Calculated properties

[HISS] CaScAu4, (110) film, with a thickness of about 10 Å: electronic DOS in a window of about ±0.2 eV centered on the Fermi energy = 0.408 states/eV per atom